## AgP3O9 in C222_1
r2SCAN results
mean Bader charge (Ag): 1.42 e
mean Bader charge (P): 3.87 e
mean Bader charge (O): -1.45 e

## AlCuTi2 in P4/mmm
r2SCAN results
mean Bader charge (Ti): 0.94 e
mean Bader charge (Cu): -1.49 e
mean Bader charge (Al): -0.39 e

## SnRbS3 in P-1
r²SCAN+rVV10 results
mean Bader charge (Rb): 0.84 e
mean Bader charge (Sn): 1.63 e
mean Bader charge (S): -0.82 e

## CuHfBaAs3 in Cmcm
r2SCAN results
mean Bader charge (Ba): 1.35 e
mean Bader charge (Hf): 1.86 e
mean Bader charge (Cu): 0.04 e
mean Bader charge (As): -1.08 e